{"compound": "W2Os4GaSb", "space_group": "No. 123", "system": "along: 0 0 1", "method": "DFT (r2SCAN)", "ideal tensile strength along the c axis [GPa]": 36.3, "strain at ultimate tensile strength (UTS) [%]": 40}